Relaxed structures from a DFT study of N on O's site near the interface of amorphous Al2O3 on amorphous InGaZnO4

They can include metastable forms and reference structures, such as a clean host or a free molecule. Learned potentials proposed many of the starting structures, and made any amorphous part.

A periodic cell (Al52Ga20In20NO157Zn20, charge +3), relaxed in r2SCAN:
270
Lattice="11 0 0 0 11 0 0 0 25.6374" pbc="T T T"
O 0.274 10.093 0.138
Ga 8.343 3.69 0.195
O 7.526 9.54 0.273
In 2.602 3.989 0.529
Zn 3.596 0.443 0.659
O 5.708 7.2 0.723
Zn 6.874 0.311 0.807
In 9.403 9.17 1.02
O 9.011 5.226 1.116
Ga 5.677 5.297 1.109
In 10.946 6.136 1.106
In 3.567 7.574 1.085
O 1.333 7.785 1.099
O 5.734 3.224 1.259
O 3.817 5.442 1.329
O 9.09 2.538 1.493
Zn 10.971 2.706 1.459
O 3.281 9.803 1.654
O 3.321 2.119 1.845
Zn 1.383 9.769 1.77
O 0.944 4.312 2.068
O 0.681 1.01 2.252
O 5.65 0.299 2.417
O 9.587 7.538 2.471
O 8.803 10.637 2.493
Ga 5.21 2.108 2.609
O 6.417 5.562 2.899
Zn 8.437 5.835 2.893
O 4.342 7.72 3.105
Ga 2.194 1.577 3.203
Ga 10.334 0.258 3.28
Zn 8.681 2.874 3.287
O 1.024 6.643 3.548
O 0.357 9.654 3.485
In 4.268 9.874 3.54
O 7.006 2.087 3.683
Ga 1.312 4.823 3.819
Ga 10.702 7.9 3.895
Zn 5.04 4.736 4.022
Zn 2.858 7.071 4.182
In 7.412 10.936 4.181
O 2.846 0.278 4.295
O 1.47 2.867 4.289
O 9.374 4.389 4.255
In 6.109 7.371 4.283
O 4.53 2.722 4.354
O 3.178 5.137 4.36
O 6.05 9.426 4.534
O 9.862 1.447 4.584
O 8.036 6.912 4.954
Zn 1.559 9.953 5.046
O 2.99 8.704 5.168
Ga 6.17 2.515 5.298
Zn 10.715 3.152 5.349
O 6.314 4.316 5.583
O 8.827 10.069 5.559
O 10.774 8.034 5.698
In 2.818 3.554 5.758
O 0.897 4.778 5.773
O 6.694 0.964 6.025
In 8.402 5.068 5.955
O 5.128 6.746 6.09
In 9.883 0.497 6.64
In 8.832 8.23 6.635
Zn 0.45 6.432 6.651
O 0.909 10.625 6.759
In 3.928 8.189 6.958
O 10.009 2.59 7.106
Zn 2.69 0.548 7.274
O 2.08 2.363 7.319
Zn 5.946 5.521 7.342
O 9.557 6.232 7.351
O 4.216 10.306 7.372
O 1.82 7.57 7.606
N 3.9 3.841 7.657
O 7.083 8.689 7.731
In 6.484 10.73 7.684
O 7.588 4.406 7.808
Ga 0.858 9.161 7.927
O 3.66 4.916 8.208
O 8.529 0.4 8.274
In 8.153 2.525 8.544
O 10.136 8.872 8.484
O 6.101 1.775 8.657
In 0.425 2.955 8.729
Ga 4.426 2.405 8.944
Zn 8.8 5.438 9.033
O 4.288 8.182 9.066
O 5.898 5.987 9.224
O 3.432 0.897 9.295
O 0.156 0.955 9.297
O 1.992 9.61 9.373
Ga 3.978 10.017 9.358
Zn 2.24 7.47 9.578
In 6.419 8.045 9.635
O 9.605 3.744 9.651
O 5.853 10.237 9.782
O 1.711 3.911 10.024
Ga 9.979 7.889 10.081
Zn 1.717 0.35 10.226
O 8.332 6.988 10.184
In 9.537 0.144 10.289
O 0.449 6.855 10.347
Ga 4.706 5.287 10.417
O 4.466 3.436 10.479
Zn 6.278 1.003 10.602
O 8.068 1.651 10.574
O 3.208 6.387 10.816
O 9.735 9.317 11.242
Ga 2.795 3.063 11.318
O 2.212 1.403 11.722
In 9.232 2.947 11.726
In 1.137 5.343 11.656
O 3.439 9.407 11.75
O 5.475 5.915 12.031
Zn 7.587 6.331 12.017
Ga 4.271 7.519 11.97
O 5.936 8.46 11.999
O 10.164 0.936 12.249
O 5.302 1.166 12.213
O 0.071 3.564 12.345
O 8.223 4.611 12.441
Zn 5.011 10.3 12.514
O 2.776 4.277 12.658
Ga 0.857 1.244 12.935
Ga 9.819 8.981 13.067
O 8.341 7.79 13.23
Ga 2.297 9.129 13.263
Zn 4.397 4.863 13.449
O 0.552 8.291 13.369
O 3.266 7.413 13.467
Ga 6.045 1.988 13.645
O 0.367 5.644 13.61
O 7.918 2.168 13.692
Ga 6.726 8.445 13.811
O 1.515 10.754 13.819
O 5.938 3.792 13.947
Al 0.012 3.99 14.142
Al 7.765 4.099 14.07
O 6.291 10.206 14.097
O 0.544 2.24 14.426
O 9.523 10.042 14.539
Al 0.601 7.007 14.616
In 9.386 1.151 14.872
O 9.378 3.808 14.931
O 7.45 5.637 15.022
O 3.107 9.277 15.065
O 5.72 7.644 15.232
O 5.379 1.479 15.338
O 4.134 5.718 15.296
Al 3.631 7.546 15.294
O 10.197 7.308 15.62
Al 1.918 10.475 15.572
O 3.05 3.386 15.726
O 1.967 6.777 15.653
Al 6.221 10.963 15.698
Al 5.821 5.766 15.835
O 0.701 4.261 15.928
Al 2.461 5.055 16.014
Al 8.639 6.54 16.043
Al 9.806 9.05 16.032
Al 1.352 2.519 16.091
O 7.868 0.355 16.25
O 2.209 1.016 16.276
Al 4.6 2.792 16.338
O 8.156 8.31 16.305
O 0.447 9.738 16.335
O 10.485 1.916 16.644
O 5.728 4.153 16.738
Al 9.716 3.592 16.754
O 5.523 9.792 16.801
Al 6.505 8.265 16.941
O 8.905 5.201 17.212
O 8.027 2.868 17.308
O 3.927 7.7 17.257
O 6.642 6.436 17.378
Al 7.23 4.402 17.65
O 2.713 10.213 17.696
Al 7.898 1.199 17.809
O 2.482 5.242 17.788
Al 4.162 9.346 17.825
O 4.283 1.969 17.852
O 1.535 2.624 18.05
Al 0.967 9.641 18.044
Al 2.631 1.089 18.111
Al 2.7 6.904 18.297
O 10.321 3.575 18.541
O 1.362 8.008 18.536
O 10.168 9.145 18.527
O 6.464 0.577 18.631
Al 10.869 1.826 18.639
Al 1.159 4.349 18.653
O 6.744 8.55 18.715
O 0.854 0.242 18.849
O 9.295 0.873 18.826
O 0.123 5.794 18.92
Al 7.205 6.842 19.168
Al 9.451 5.104 19.257
Al 10.696 7.494 19.267
Al 5.093 1.584 19.403
O 7.444 4.822 19.357
O 8.944 6.891 19.352
O 4.535 9.403 19.618
Al 9.464 10.328 19.647
O 3.362 0.949 19.845
Al 6.374 10.026 19.767
O 3.436 6.779 19.907
O 1.917 4.277 20.317
O 5.905 2.911 20.388
O 5.931 6.471 20.364
O 0.471 1.931 20.509
O 7.984 10.176 20.513
Al 0.957 0.237 20.731
Al 4.798 7.821 20.718
Al 6.116 4.717 20.797
O 5.589 0.442 20.866
Al 3.795 10.559 20.914
O 9.739 4.73 20.982
O 0.117 7.543 20.991
O 2.092 9.881 20.966
Al 2.941 5.535 21.053
O 10.454 10.398 21.074
Al 1.336 3.065 21.46
O 6.117 8.861 21.469
Al 6.492 1.81 21.722
O 4.357 4.645 21.669
Al 0.038 5.826 21.826
Al 1.67 8.189 21.785
O 3.586 8.206 22.017
Al 7.548 9.599 22.114
O 8.159 2.341 22.213
O 1.806 6.309 22.151
O 7.147 4.884 22.322
O 2.72 2.438 22.44
Al 8.813 4.164 22.404
O 0.493 4.019 22.625
O 3.943 10.925 22.733
O 0.927 0.465 22.831
Al 10.482 10.097 22.802
Al 4.113 3.422 22.929
O 8.994 8.983 22.919
O 7.048 0.103 23.081
O 5.568 2.429 23.127
O 9.82 5.987 23.114
Al 2.577 0.86 23.267
O 0.722 8.835 23.267
Al 4.139 7.909 23.644
Al 8.348 1.375 23.718
O 4.997 6.428 23.702
Al 6.553 5.75 23.764
Al 9.24 7.442 23.795
Al 5.379 10.821 23.773
O 9.773 0.374 23.998
O 9.273 3.65 24.152
Al 0.05 3.909 24.283
O 7.563 7.143 24.278
O 5.366 9.119 24.268
O 4.006 3.465 24.707
Al 0.459 0.686 24.767
O 2.821 8.116 24.773
O 2.275 0.632 24.947
Al 1.032 8.446 25.002
Al 5.686 2.682 25.068
O 6.65 4.567 25.14
O 5.208 0.815 25.244
O 7.451 1.961 25.16
O 0.439 2.425 25.205
O 0.982 5.065 25.216
O 10.235 7.743 25.245
Al 6.549 8.234 25.258

A periodic cell (Al52Ga20In20NO157Zn20, charge +4, net moment 1 μB), relaxed in r2SCAN:
270
Lattice="11 0 0 0 11 0 0 0 25.6374" pbc="T T T"
Ga 8.405 3.644 0.188
O 0.289 10.088 0.165
O 7.564 9.528 0.253
In 2.64 3.96 0.591
Zn 3.605 0.443 0.706
O 5.766 7.169 0.728
Zn 6.896 0.268 0.87
In 9.441 9.165 1.005
O 9.087 5.171 1.095
Ga 5.712 5.271 1.106
In 0.001 6.104 1.106
In 3.608 7.562 1.089
O 1.364 7.775 1.11
O 5.737 3.194 1.263
O 3.858 5.435 1.333
O 9.129 2.495 1.494
Zn 0.014 2.627 1.47
O 3.289 9.794 1.688
Zn 1.395 9.768 1.803
O 3.332 2.073 1.909
O 1 4.22 2.086
O 0.737 0.974 2.346
O 5.657 0.268 2.44
O 9.561 7.495 2.39
O 8.824 10.63 2.493
Ga 5.243 2.084 2.626
Zn 8.458 5.779 2.84
O 6.464 5.548 2.88
O 4.382 7.704 3.095
Ga 10.348 0.221 3.339
Ga 2.236 1.562 3.314
Zn 8.741 2.846 3.301
O 0.995 6.576 3.49
O 0.317 9.579 3.456
In 4.272 9.834 3.567
O 7.051 2.065 3.657
Ga 1.344 4.774 3.831
Ga 10.633 7.799 3.83
Zn 5.079 4.719 3.982
Zn 2.866 7.042 4.117
In 7.437 10.917 4.182
O 4.574 2.722 4.335
O 9.429 4.383 4.26
O 3.209 5.132 4.278
In 6.168 7.362 4.271
O 2.885 0.246 4.429
O 1.548 2.845 4.426
O 6.07 9.413 4.545
O 9.895 1.473 4.602
O 8.132 6.949 4.891
O 2.99 8.664 5.142
Zn 1.295 9.523 5.174
Ga 6.213 2.506 5.274
Zn 10.754 3.194 5.38
O 6.371 4.309 5.519
O 8.913 10.089 5.546
O 10.843 8.024 5.624
In 2.917 3.683 5.829
O 0.969 4.81 5.812
In 8.405 5.111 5.923
O 6.721 0.942 5.989
O 5.209 6.752 6.066
Zn 3.014 0.398 6.395
In 8.893 8.255 6.627
In 9.93 0.541 6.66
Zn 0.495 6.455 6.715
O 0.953 10.666 6.719
In 3.958 8.135 6.942
O 3.151 2.155 7.198
O 10.172 2.616 7.152
O 9.573 6.257 7.339
O 4.29 10.253 7.322
Zn 5.867 5.375 7.355
N 3.919 4.76 7.455
O 1.81 7.684 7.588
O 7.14 8.69 7.691
In 6.525 10.715 7.654
O 7.602 4.403 7.754
Ga 0.902 9.303 8.006
O 3.162 5.359 8.209
O 8.537 0.472 8.259
O 6.012 1.779 8.548
O 10.165 8.911 8.467
In 8.008 2.536 8.582
Ga 4.25 2.259 8.679
In 0.203 2.985 8.95
Zn 8.702 5.487 9.01
O 4.29 8.18 9.049
O 5.928 5.989 9.232
Ga 4 10.027 9.276
O 0.132 0.94 9.355
O 2.02 9.605 9.439
O 3.622 0.819 9.636
Zn 2.232 7.487 9.567
In 6.425 8.048 9.58
O 9.41 3.767 9.721
O 5.914 10.201 9.732
O 1.664 3.868 9.997
O 4.358 3.47 10.138
Ga 9.993 7.903 10.056
Zn 1.769 0.365 10.205
O 8.33 7.027 10.179
In 9.454 0.168 10.317
O 0.436 6.829 10.319
Ga 4.682 5.307 10.378
Zn 6.073 1.036 10.524
O 7.931 1.63 10.593
O 3.178 6.402 10.824
Ga 2.867 3.001 11.214
O 9.733 9.33 11.223
In 1.16 5.311 11.628
O 2.128 1.44 11.725
In 9.08 2.943 11.78
O 3.423 9.391 11.806
O 5.431 5.901 12.015
Zn 7.527 6.365 11.991
Ga 4.236 7.529 11.984
O 5.904 8.457 12.034
O 5.225 1.212 12.222
O 10.053 0.963 12.297
O 10.964 3.579 12.319
O 2.824 4.222 12.548
O 8.135 4.647 12.469
Zn 4.982 10.328 12.51
Ga 0.778 1.28 12.906
Ga 9.78 8.985 13.041
O 8.308 7.795 13.247
O 0.519 8.294 13.34
Ga 2.257 9.14 13.252
Zn 4.346 4.9 13.45
O 3.228 7.388 13.491
Ga 5.981 2.013 13.649
O 0.474 5.612 13.611
O 7.855 2.208 13.713
Ga 6.685 8.464 13.81
O 1.436 10.771 13.788
O 5.866 3.813 14
Al 10.963 3.994 14.108
Al 7.696 4.127 14.093
O 6.264 10.228 14.112
O 0.488 2.249 14.43
O 9.477 10.063 14.506
Al 0.606 7.015 14.577
In 9.355 1.176 14.847
O 9.339 3.855 14.917
O 7.397 5.646 15.059
O 3.031 9.289 15.071
O 5.343 1.495 15.35
O 4.074 5.722 15.339
Al 3.582 7.558 15.299
O 5.686 7.656 15.257
O 10.179 7.326 15.549
Al 1.834 10.5 15.519
O 1.919 6.797 15.687
Al 6.205 10.99 15.706
O 2.988 3.405 15.768
O 0.623 4.262 15.938
Al 5.765 5.782 15.857
Al 2.372 5.067 16.034
Al 8.636 6.557 15.986
Al 9.768 9.062 15.966
Al 1.309 2.521 16.102
O 7.856 0.405 16.254
O 2.161 1.003 16.291
Al 4.572 2.821 16.33
O 8.144 8.309 16.305
O 0.382 9.77 16.328
O 10.471 1.962 16.68
Al 9.764 3.685 16.726
O 5.704 4.168 16.77
O 5.518 9.813 16.823
Al 6.493 8.274 16.941
O 8.936 5.282 17.208
O 8.064 2.942 17.321
O 3.889 7.726 17.255
O 6.603 6.441 17.412
Al 7.239 4.466 17.625
Al 7.902 1.268 17.804
O 4.263 1.969 17.835
O 2.293 5.284 17.822
Al 4.145 9.369 17.827
O 2.669 10.194 17.766
Al 0.909 9.633 18.025
Al 2.618 1.085 18.108
O 1.526 2.62 18.081
Al 2.654 6.936 18.264
O 1.213 7.918 18.408
O 10.384 3.705 18.545
O 6.478 0.623 18.64
Al 10.864 1.855 18.623
O 10.11 9.173 18.555
O 6.765 8.56 18.721
Al 1.163 4.311 18.797
O 0.807 0.231 18.86
O 9.279 0.954 18.864
Al 7.191 6.848 19.17
Al 10.63 7.536 19.282
Al 5.088 1.619 19.378
O 7.439 4.83 19.36
Al 9.371 5.039 19.418
O 8.947 6.855 19.419
O 4.549 9.431 19.621
O 0.143 5.782 19.66
Al 9.463 10.396 19.657
O 3.36 0.99 19.846
O 3.441 6.813 19.848
Al 6.391 10.045 19.757
O 2.061 4.184 20.349
O 5.871 2.932 20.41
O 5.925 6.472 20.376
O 0.5 1.944 20.515
O 7.99 10.203 20.533
Al 0.991 0.248 20.717
Al 4.801 7.837 20.698
Al 6.074 4.729 20.819
O 5.583 0.456 20.866
O 0.177 8.071 20.917
Al 3.853 10.629 20.917
Al 2.934 5.588 21.014
O 2.173 9.943 21.012
O 9.6 4.405 21.059
O 10.487 10.396 21.078
Al 1.462 2.98 21.486
O 6.118 8.855 21.455
Al 6.427 1.81 21.736
O 4.32 4.697 21.715
Al 0.013 5.518 21.668
Al 1.754 8.312 21.848
O 1.616 6.433 21.879
O 3.604 8.098 22.048
Al 7.556 9.555 22.112
O 8.106 2.191 22.274
O 7.103 4.809 22.341
Al 8.663 3.927 22.434
O 2.809 2.378 22.473
O 0.637 4.014 22.61
O 0.942 0.498 22.842
Al 10.505 10.096 22.817
O 3.98 10.874 22.761
O 9.941 6.126 22.889
O 9.028 8.98 22.893
Al 4.13 3.45 22.978
O 7.023 10.985 23.139
O 5.575 2.438 23.158
Al 2.612 0.81 23.3
O 0.79 8.899 23.305
Al 9.309 7.429 23.744
Al 4.181 7.832 23.679
Al 8.28 1.188 23.759
Al 6.6 5.711 23.798
O 5.029 6.354 23.755
Al 5.375 10.737 23.84
O 9.783 0.323 24.014
O 9.313 3.75 24.122
Al 0.099 3.902 24.265
O 7.626 7.11 24.253
O 5.383 9.04 24.302
O 4.021 3.446 24.749
Al 0.474 0.668 24.774
O 2.84 8.056 24.771
O 2.289 0.598 24.974
Al 1.056 8.431 25.027
Al 5.704 2.647 25.095
O 7.48 1.923 25.167
O 0.422 2.402 25.186
O 6.705 4.527 25.161
O 1.034 5.034 25.221
O 10.282 7.721 25.215
O 5.224 0.779 25.273
Al 6.614 8.19 25.266

A periodic cell (Al52Ga20In20NO157Zn20, charge +2, net moment 1 μB), relaxed in r2SCAN:
270
Lattice="11 0 0 0 11 0 0 0 25.6374" pbc="T T T"
O 0.289 10.096 0.143
Ga 8.358 3.693 0.213
O 7.544 9.54 0.271
In 2.614 3.965 0.549
Zn 3.609 0.449 0.671
O 5.704 7.198 0.706
Zn 6.884 0.311 0.798
In 9.419 9.164 1.034
O 9.017 5.229 1.134
Ga 5.685 5.295 1.11
In 10.965 6.125 1.145
In 3.566 7.567 1.089
O 1.341 7.786 1.101
O 5.752 3.217 1.239
O 3.825 5.433 1.329
O 9.111 2.537 1.498
Zn 10.995 2.676 1.48
O 3.293 9.793 1.641
O 3.317 2.126 1.834
Zn 1.4 9.791 1.782
O 0.965 4.285 2.086
O 0.733 1.018 2.307
O 5.64 0.289 2.373
O 9.603 7.536 2.467
O 8.845 10.633 2.498
Ga 5.236 2.099 2.586
O 6.405 5.552 2.888
Zn 8.438 5.828 2.925
O 4.331 7.709 3.101
Ga 10.371 0.248 3.307
Ga 2.249 1.632 3.27
Zn 8.724 2.861 3.31
O 1.015 6.614 3.531
O 0.381 9.636 3.494
In 4.279 9.864 3.531
O 7.057 2.031 3.656
Ga 1.331 4.798 3.845
Ga 10.71 7.885 3.901
Zn 5.009 4.704 4.011
Zn 2.848 7.065 4.184
In 7.435 10.916 4.182
O 2.872 0.268 4.298
O 4.562 2.711 4.275
O 9.397 4.384 4.269
In 6.092 7.337 4.294
O 1.531 2.909 4.366
O 3.169 5.146 4.414
O 6.071 9.403 4.488
O 9.901 1.444 4.602
O 8.04 6.897 4.918
Zn 1.578 9.958 5.059
Ga 6.176 2.498 5.246
O 2.992 8.691 5.17
Zn 10.746 3.133 5.397
O 6.36 4.295 5.501
O 8.838 10.071 5.559
O 10.747 8.018 5.697
O 0.858 4.817 5.82
O 6.669 0.95 6.007
In 2.75 3.709 5.982
In 8.379 5.057 5.958
O 5.128 6.722 6.094
In 8.804 8.229 6.624
In 9.877 0.498 6.665
Zn 0.397 6.453 6.707
O 0.879 10.608 6.752
In 3.921 8.154 6.963
O 9.929 2.595 7.115
Zn 2.671 0.592 7.24
O 1.866 2.311 7.238
Zn 5.803 5.341 7.332
O 9.492 6.244 7.368
O 4.182 10.304 7.35
O 1.795 7.585 7.617
N 4.081 3.999 7.651
O 7.06 8.722 7.708
In 6.457 10.754 7.688
O 7.543 4.37 7.787
Ga 0.844 9.176 7.941
O 8.508 0.386 8.292
O 3.63 5.067 8.329
In 8.133 2.516 8.541
O 10.124 8.868 8.488
O 6.082 1.774 8.656
In 0.391 2.959 8.724
Ga 4.42 2.508 8.862
Zn 8.675 5.445 9.032
O 4.264 8.192 9.066
O 3.423 0.968 9.232
O 5.961 6.001 9.216
O 0.099 0.968 9.336
Ga 3.955 10.049 9.31
O 1.99 9.645 9.372
O 9.565 3.766 9.649
Zn 2.22 7.479 9.577
In 6.399 8.048 9.596
O 5.813 10.249 9.788
O 1.682 3.882 10.042
Ga 9.965 7.887 10.081
Zn 1.715 0.403 10.179
O 8.314 7.012 10.194
In 9.494 0.148 10.329
Ga 4.643 5.315 10.294
O 0.436 6.861 10.358
O 4.48 3.444 10.47
Zn 6.21 1.058 10.578
O 8.035 1.655 10.595
O 3.167 6.399 10.826
Ga 2.822 3.052 11.298
O 9.738 9.318 11.254
In 1.141 5.327 11.641
O 2.209 1.398 11.712
In 9.208 2.978 11.706
O 3.431 9.394 11.764
O 5.437 5.912 11.973
Zn 7.514 6.328 11.983
Ga 4.258 7.513 11.963
O 5.928 8.457 12.012
O 5.277 1.171 12.222
O 10.125 0.95 12.32
O 0.043 3.567 12.344
O 8.201 4.629 12.444
Zn 5.022 10.294 12.479
O 2.767 4.249 12.659
Ga 0.855 1.254 12.923
Ga 9.811 8.955 13.071
O 8.332 7.77 13.237
Ga 2.296 9.128 13.261
Zn 4.395 4.877 13.401
O 0.553 8.288 13.377
O 3.267 7.407 13.477
Ga 6.021 2.002 13.644
O 0.405 5.634 13.617
O 7.89 2.183 13.704
Ga 6.721 8.444 13.804
O 1.504 10.756 13.814
O 5.92 3.808 13.957
Al 0.02 3.987 14.135
Al 7.758 4.098 14.068
O 6.294 10.206 14.093
O 0.585 2.258 14.419
O 9.523 10.025 14.54
Al 0.615 7.002 14.616
In 9.385 1.142 14.822
O 9.384 3.809 14.92
O 7.45 5.625 15.035
O 3.096 9.274 15.075
O 5.723 7.638 15.237
O 5.374 1.478 15.342
O 4.13 5.713 15.295
Al 3.631 7.542 15.294
O 10.205 7.301 15.614
Al 1.905 10.477 15.557
O 3.047 3.381 15.741
O 1.969 6.776 15.673
Al 6.226 10.963 15.689
Al 5.816 5.755 15.831
O 0.694 4.257 15.949
Al 2.465 5.051 16.016
Al 8.648 6.533 16.035
Al 9.811 9.042 16.029
Al 1.357 2.513 16.089
O 7.874 0.358 16.235
O 2.21 1.005 16.284
Al 4.601 2.79 16.341
O 8.166 8.299 16.316
O 0.449 9.734 16.342
O 10.489 1.908 16.628
Al 9.733 3.592 16.739
O 5.728 4.148 16.747
O 5.532 9.791 16.798
Al 6.508 8.257 16.935
O 8.917 5.201 17.211
O 8.036 2.871 17.301
O 3.936 7.699 17.26
O 6.64 6.427 17.383
Al 7.239 4.404 17.643
O 2.722 10.212 17.723
Al 7.908 1.2 17.793
O 2.492 5.237 17.794
Al 4.172 9.346 17.823
O 4.288 1.964 17.856
Al 0.976 9.638 18.049
Al 2.638 1.084 18.115
O 1.539 2.617 18.055
Al 2.707 6.902 18.294
O 10.327 3.57 18.536
O 1.368 8.003 18.538
O 10.177 9.141 18.535
O 6.477 0.577 18.625
Al 10.873 1.822 18.632
Al 1.161 4.345 18.648
O 6.75 8.547 18.711
O 9.3 0.871 18.82
O 0.854 0.239 18.856
O 0.128 5.791 18.917
Al 7.212 6.839 19.163
Al 9.457 5.099 19.254
Al 10.702 7.49 19.269
Al 5.105 1.581 19.402
O 7.455 4.817 19.355
O 8.95 6.887 19.358
O 4.547 9.401 19.619
Al 9.475 10.329 19.646
Al 6.385 10.025 19.762
O 3.37 0.95 19.852
O 3.443 6.779 19.907
O 1.915 4.278 20.319
O 5.92 2.908 20.386
O 5.94 6.467 20.362
O 0.475 1.931 20.513
O 7.994 10.172 20.509
Al 0.963 0.238 20.738
Al 4.809 7.818 20.718
Al 6.129 4.714 20.795
O 5.603 0.44 20.862
Al 3.802 10.555 20.911
O 9.754 4.724 20.981
Al 2.948 5.533 21.049
O 0.127 7.539 20.992
O 2.097 9.877 20.962
O 10.459 10.399 21.077
Al 1.337 3.066 21.465
O 6.129 8.857 21.468
Al 6.507 1.808 21.721
O 4.364 4.64 21.659
Al 0.047 5.824 21.828
Al 1.68 8.188 21.788
O 3.595 8.208 22.016
Al 7.559 9.597 22.111
O 8.174 2.345 22.215
O 1.816 6.306 22.152
O 7.16 4.886 22.32
O 2.728 2.441 22.439
Al 8.829 4.174 22.412
O 0.499 4.018 22.638
O 3.954 10.925 22.725
O 0.943 0.464 22.824
Al 10.491 10.093 22.804
Al 4.122 3.425 22.928
O 9.003 8.981 22.918
O 7.059 0.105 23.075
O 5.581 2.435 23.119
O 9.816 5.988 23.105
Al 2.591 0.862 23.266
O 0.732 8.835 23.269
Al 4.149 7.904 23.645
Al 8.364 1.378 23.72
O 5.007 6.424 23.678
Al 6.564 5.751 23.763
Al 9.248 7.442 23.802
Al 5.388 10.819 23.768
O 9.788 0.372 23.994
O 9.285 3.652 24.161
Al 0.063 3.9 24.301
O 7.57 7.146 24.278
O 5.378 9.117 24.262
O 4.016 3.467 24.703
Al 0.475 0.679 24.769
O 2.827 8.104 24.767
O 2.291 0.626 24.943
Al 1.039 8.441 25.01
Al 5.698 2.683 25.061
O 6.665 4.57 25.135
O 5.213 0.819 25.228
O 7.465 1.958 25.158
O 0.449 2.412 25.212
O 0.989 5.056 25.236
O 10.246 7.743 25.245
Al 6.559 8.238 25.262
